DFT results

compound	method	remark	computed insulator band gap [eV]
amorphous HfO2 on InAlAs2	dielectric-dependent PBE0	a learned potential made the glass; this method failed its lab check	6.232
a-AlSmO$_{3}$/GaN gate stack	dielectric-dependent PBE0	a learned potential made the glass; 4f levels left out	6.228
a-Sc$_{0.9}$Tb$_{0.1}$O$_{1.29}$N$_{0.14}$/GaN gate stack	dielectric-dependent PBE0	a learned potential made the glass; 4f levels left out	4.861
a-Sc$_{0.6}$Al$_{0.4}$O$_{0.91}$N$_{0.39}$/4H-SiC gate stack	dielectric-dependent PBE0	a learned potential made the glass	4.698
amorphous Hf0.8Ca0.2O1.8 on 4H-SiC	dielectric-dependent PBE0	a learned potential made the glass	6.237
a-Si$_{0.9}$Sn$_{0.1}$O$_{2}$/GaN gate stack	dielectric-dependent PBE0	a learned potential made the glass	9.520
a-Ti$_{0.9}$Zr$_{0.1}$O$_{2}$/GaN gate stack	dielectric-dependent PBE0	a learned potential made the glass	4.836
a-Ti$_{0.8}$Y$_{0.2}$O$_{1.9}$/single-layer MoS$_{2}$ gate stack	dielectric-dependent PBE0	a learned potential made the glass; this method failed its lab check	4.924